r2SCAN+rVV10 predicts that TlSr5I5 [C2/m] has a formation energy of -1.4 eV/atom. r²SCAN gives Sn3InNi4Y2 [P-4m2] a formation energy of -0.5 eV/atom. r²SCAN gives ReNbSi [Ima2] a formation energy of -0.6 eV/atom. r²SCAN gives AgPt9Cr2 [P4/mmm] a formation energy of -0.2 eV/atom.